First-principles data

At the r²SCAN+D3(BJ) level, zinc metagermanate (space group Pnma) shows a theoretical band gap of 2.67 eV.